{"compound": "amorphous oxide of In and Ga in the atomic ratio 1:2", "system": "Ga atom (bonded to 5 O at 1.86 to 2.00 Å), pristine, quenched model 3", "method": "r²SCAN with semicore states", "remark": "such values missed their lab check; a learned potential made the glass", "⁷¹Ga quadrupole coupling C_Q (eQV_zz/h) [MHz]": 11.6}
{"compound": "amorphous oxide of Ga and Zn in the atomic ratio 2:1", "system": "Ga atom (bonded to 4 O; 3.67 Å from the defect) at interstitial H (charge -1; as H on metal; nearest metals Ga at 1.6 Å, Zn at 1.9 Å, Ga at 3.0 Å, Ga at 3.3 Å and Ga at 3.6 Å)", "method": "HSE06 on r²SCAN geometries", "remark": "such values missed their lab check; a learned potential made the glass; usually not the lowest form at this charge; includes a lasting rearrangement of the glass; the sign means little, as η is near 1", "⁷¹Ga quadrupole coupling C_Q (eQV_zz/h) [MHz]": 12.5}